First-principles data

[r2SCAN] hexagonal HfTa3C2 (P63/mmc), neutral C-site vacancy (V_C), 48-atom cell, from the pure elements: E_f = 1.90 eV
[r2SCAN] tetragonal SrNi2Si2 (I4/mmm), neutral Ni-site vacancy (V_Ni), 25-atom cell, from the pure elements: E_f = 1.54 eV
[r2SCAN] Hf3IrAu2Al3 (P31m), neutral Au vacancy, 27-atom cell, from the pure elements: E_f = 3.29 eV
[r2SCAN+rVV10] rhombohedral MgSc3Fe8 (R3m), neutral Mg antisite on the Sc site (Mg_Sc) (next to 12 Fe, 1 Mg and 3 Sc), 36-atom cell, from the pure elements (remark: doubtful: it includes the strain energy of another functional's geometry): E_f = 1.17 eV
[r2SCAN+rVV10] triclinic Cs4FeO3 (P-1), neutral O self-interstitial (O_i), 32-atom cell, from the pure elements (remark: doubtful: it includes the strain energy of another functional's geometry): E_f = -3.10 eV
[HSE06] monoclinic Al3NAsSb (Cm), neutral N-site vacancy (V_N) (site 1 of 2), 36-atom cell, from the pure elements (remark: doubtful: it includes the strain energy of another functional's geometry): E_f = 2.34 eV
[PBEsol] tetragonal TaMnNi14 (P4/mmm), neutral interstitial N atom (N_i), 32-atom cell, from the pure elements: E_f = 0.21 eV
[HSE06] Ba3Mg2Cu2Sb4 (P-3m1), neutral Ba vacancy (9-fold site), 44-atom cell, from the pure elements (remark: doubtful: it includes the strain energy of another functional's geometry): E_f = 4.54 eV
[MACE-MPA-0 (machine-learned potential)] trigonal CoCu2Al3 (P3m1), neutral interstitial C atom (C_i), 54-atom cell, from the pure elements: E_f = 0.94 eV
[r2SCAN] trigonal Ta3CrAl2C2 (P3m1), neutral Ta antisite on the Cr site (Ta_Cr), 32-atom cell, from the pure elements: E_f = -0.97 eV
[HSE06] tetragonal Au8Ge (I4/mmm), neutral Ge antisite on the Au site (Ge_Au) (next to 11 Au and 1 Ge), 27-atom cell, Ge-rich (remark: doubtful: it includes the strain energy of another functional's geometry): E_f = 0.42 eV
[r2SCAN+rVV10] Y2Ni4CuAs3 (P-4m2), neutral Ni vacancy (site 1 of 3), 30-atom cell, from the pure elements: E_f = 0.55 eV
[PBEsol+D3(BJ)] monoclinic RbK3Au2Sb2 (Pm), neutral Au-site vacancy (V_Au), 32-atom cell, from the pure elements (remark: doubtful: it includes the strain energy of another functional's geometry): E_f = 0.99 eV
[PET-OMat-S (machine-learned potential)] tetragonal Mg2MnAu9 (P4/mmm), neutral Au-site vacancy (V_Au) (site 1 of 4), 24-atom cell, from the pure elements: E_f = 0.72 eV
[PBEsol] hexagonal Zr3Ti2Pt3 (P63/mcm), neutral Pt antisite on the Zr site (Pt_Zr), 32-atom cell, from the pure elements: E_f = 0.21 eV
[PBEsol] hexagonal Y2LuScO6 (P-6m2), neutral O-site vacancy (V_O) (next to 3 Sc), 30-atom cell, from the pure elements: E_f = 6.19 eV
[MACE-MPA-0 (machine-learned potential)] monoclinic CsSc3Cu2Te6 (C2/m), neutral Sc-site vacancy (V_Sc) (6-fold site), 36-atom cell, from the pure elements: E_f = 3.92 eV
[PBEsol] triclinic Cu2ZnSiSSe3 (P1), neutral Cu-site vacancy (V_Cu), 40-atom cell, from the pure elements: E_f = 0.30 eV
[r2SCAN+D4] monoclinic Au5Ag2Zn5 (C2/m), neutral Au-site vacancy (V_Au) (next to 2 Ag, 3 Au and 7 Zn), 36-atom cell, from the pure elements: E_f = 0.95 eV
[PBEsol] tetragonal Pt2Pd9Cu (P4/mmm), neutral interstitial N atom (N_i), 48-atom cell, from the pure elements: E_f = 1.59 eV
[r2SCAN] tetragonal NbMoO4 (I-4m2), neutral Nb antisite on the Mo site (Nb_Mo), 30-atom cell, from the pure elements: E_f = -2.74 eV
[r2SCAN] orthorhombic Ni2AgZnF8 (Cmmm), neutral Ag antisite on the Ni site (Ag_Ni), 24-atom cell, from the pure elements (remark: not the ground state; doubtful): E_f = 2.94 eV
[BEEF-vdW] tetragonal NdNi2B2C (I4/mmm), neutral Nd-site vacancy (V_Nd), 30-atom cell, from the pure elements (remark: doubtful: it includes the strain energy of another functional's geometry): E_f = 4.14 eV
[r2SCAN+D3(BJ)] Ta3S2 (I4/mmm), neutral C interstitial, 25-atom cell, from the pure elements: E_f = 1.89 eV